AlSb (space group F-43m) doped with O to 1.1×10²¹ cm⁻³ (6.25% substitution of Sb), q = 0 dopants in a periodic supercell, undoped-host r2SCAN+rVV10 lattice parameters, 3m site symmetry, scalar-relativistic by HSE06 on r2SCAN geometries (remark: not checked against measurements) → computed Ē_IB,maj − E_VBM of the lowest in-gap impurity band 0.46 eV, computed E_min(IB, majority spin) − E_VBM for the lowest in-gap impurity band 0.11 eV, computed lowest spin-majority gap impurity band, upper edge above the VBM 0.55 eV, occupancy of the lowest majority-spin impurity band in the band gap 100 %, share on O of the lowest majority-spin impurity band in the gap 7 %, share on O's neighbours of the lowest majority-spin impurity band in the gap 27 %
cadmium-doped 4H-SiC (P6_3mc) containing 1.3×10²¹ cm⁻³ of substitutional Cd_C (2.78% of that sublattice), ordered neutral h-site dopants, 4 Si neighbors, undoped-host lattice (r2SCAN), site sym. 3m, w/o SOC by HSE06 on r2SCAN geometries (remark: not checked against measurements; another form is close in energy, and other methods may prefer it) → computed Ē_IB,maj − E_VBM of the lowest in-gap impurity band 1.72 eV, computed E_min(IB, majority spin) − E_VBM for the lowest in-gap impurity band 1.62 eV, computed lowest spin-majority gap impurity band, upper edge above the VBM 1.81 eV, occupancy of the lowest majority-spin impurity band in the band gap 100 %, share on Cd of the lowest majority-spin impurity band in the gap 32 %, share on Cd's neighbours of the lowest majority-spin impurity band in the gap 32 %